Computed values

reaction PH* → H* + P* on Mo/N-terminated β-Mo2N(001)
functional: r2SCAN+rVV10//rev-vdW-DF2
remark: not checked against measurements; the program warned about an electronic state
reaction energy with each species adsorbed separately: -0.56 eV